{"compound": "La2Ir2Ni(100) slab", "space_group": "Immm, No. 71", "system": "slab thickness = 8.5 Å", "method": "r²SCAN", "mean distance to the closest neighbouring atom [Å]": 2.603, "film thickness (nucleus to nucleus) [Å]": 6.893, "minimum nearest-neighbour distance [Å]": 2.375}
{"compound": "VPt14Ni", "space_group": "P4/mmm, No. 123", "system": "neutral H interstitial, cell size N_atoms = 32", "method": "PBEsol", "average DOS within approximately ±0.4 eV of the Fermi level [states/eV per atom]": 1.252, "spin polarization ratio near the Fermi energy [%]": -3.42}
{"compound": "Co6Ni3Cu(010) slab", "space_group": "Amm2, No. 38", "system": "slab thickness = 12.3 Å", "method": "HSE06", "calculated bandgap [eV]": 0.00}
{"compound": "chalcopyrite silver indium disulfide", "space_group": "I-42d, No. 122", "system": "Ti dopant on an In site, sublattice concentration 1/10", "method": "r²SCAN", "substitution energy E_sub [eV]": -1.32}
{"compound": "MnAlTe4", "space_group": "P2/m, No. 10", "method": "LDA (VWN)", "calculated bandgap [eV]": 0.00}
{"compound": "K2CdPbO4", "space_group": "P2/m, No. 10", "method": "r²SCAN", "Hill-averaged shear modulus G_H [GPa]": 42.24, "Hill-averaged Young's modulus [GPa]": 108.7, "isotropic Poisson ratio (VRH)": 0.287, "polycrystalline longitudinal sound velocity [km s⁻¹]": 4.783, "polycrystalline shear wave velocity [km s⁻¹]": 2.613, "Debye temperature (elastic) [K]": 348.0}
{"compound": "Hf5Ru6Sn", "space_group": "Immm", "system": "(001) surface, 20.4 Å film", "method": "PBEsol", "E_vac − E_F [eV]": 4.47}
{"compound": "Mo7Cr", "space_group": "R-3m", "system": "W substituting for Cr, 1 in 4", "method": "HSE03", "average DOS within approximately ±0.4 eV of the Fermi level [states/eV per atom]": 0.519}
{"compound": "FeRh4", "space_group": "I4/mmm, No. 139", "system": "neutral N interstitial, cell size N_atoms = 25", "method": "r²SCAN", "remark": "not the ground state", "largest atomic shift in the host crystal [Å]": 0.182}
{"compound": "Y3ZnN", "space_group": "Pnma, No. 62", "system": "Cu dopant on a Zn site, sublattice concentration 1/8", "method": "PBEsol", "unit-cell edge length a [Å]": 6.688, "unit-cell parameter b [Å]": 9.339, "lattice constant c [Å]": 6.584, "⟨d⟩ from the doped site to its 5 NNs [Å]": 2.895, "lattice volume change on a per-atom basis [%]": -0.293}
{"compound": "SrMg6La5", "system": "(001)-oriented slab, around 8 Å thick, {110} surface in the parent cubic setting, substitutional Nd on the outermost La sites", "method": "r²SCAN", "E_vac − E_F [eV]": 3.20}
{"compound": "NiCu6Ru2", "space_group": "Immm, No. 71", "method": "r²SCAN", "volume per atom [Å^3/atom]": 12.0}
{"compound": "Rb3Li3ZnCd2S6", "space_group": "F222", "method": "evGW0@r²SCAN", "calculated bandgap [eV]": 3.94}
{"compound": "MgZn5STe3Se2", "space_group": "Pm, No. 6", "method": "PBEsol", "hole effective mass m_h* harmonically averaged over directions [mₑ]": 0.230, "mixing energy relative to MgZn5SSe5 and MgZn5STe5 in the Pm structure [meV per atom]": 18.67}
{"compound": "TiCoPtGa", "system": "(100) film, about 10 Å thick", "method": "BEEF-vdW", "E_vac − E_F [eV]": 4.45}
{"compound": "ordered In0.75Ga0.25S", "space_group": "Pm, No. 6", "system": "Se dopant on a S site (site 4 of 4), sublattice concentration 1/16", "method": "vdW-DF-cx", "remark": "doubtful: it includes the strain energy of another functional's geometry", "substitution energy E_sub [eV]": 0.38}
{"compound": "BaCa4Te3Se2", "space_group": "Cm", "method": "r²SCAN+SOC", "remark": "doubtful: it includes the strain energy of another functional's geometry", "formation energy from the elements [eV atom⁻¹]": -2.06}
{"compound": "La2Pt2Ge3", "space_group": "P21/m", "system": "Ca substituting for La (9-fold site), 1 in 8", "method": "PBEsol", "average DOS within approximately ±0.4 eV of the Fermi level [states/eV per atom]": 0.409}
{"compound": "Ca2Pd3Au", "space_group": "R-3m, No. 166", "system": "neutral C interstitial, cell size N_atoms = 24", "method": "HSE06", "average DOS within approximately ±0.4 eV of the Fermi level [states/eV per atom]": 0.286}
{"compound": "Ta3W3Mo", "space_group": "Cm, No. 8", "system": "Re dopant on a W site (site 1 of 3), sublattice concentration 1/12", "method": "PBEsol", "average DOS within approximately ±0.4 eV of the Fermi level [states/eV per atom]": 0.585}
{"compound": "Cs3K2RbS6", "space_group": "Imm2, No. 44", "method": "r²SCAN", "formation energy from the elements [eV atom⁻¹]": -1.10}
{"compound": "Ti7Rh(100) slab", "space_group": "Immm, No. 71", "system": "slab thickness = 6.1 Å", "method": "vdW-DF3-opt2", "average DOS within approximately ±0.2 eV of the Fermi level [states/eV per atom]": 1.725}
{"compound": "Y2Ag2MgGa2", "space_group": "C2/m, No. 12", "method": "SG4", "formation energy from the elements [eV atom⁻¹]": -0.43}
{"compound": "Na3BiO4(110) slab", "space_group": "P2/c, No. 13", "system": "slab thickness = 8.5 Å", "method": "r²SCAN+D3(BJ)", "remark": "doubtful: it includes the strain energy of another functional's geometry", "γ_surf [J/m^2]": 1.55}